First-principles data

When S at the (10-11)[1-210] symmetric tilt grain boundary of hcp Ru (most stable interstitial segregation site, A = 0.66 nm² per solute atom) is calculated with r²SCAN (remark: this method missed its lab check), the segregation energy from a substitutional site in bulk Ru (negative if bound) is 0.03 eV.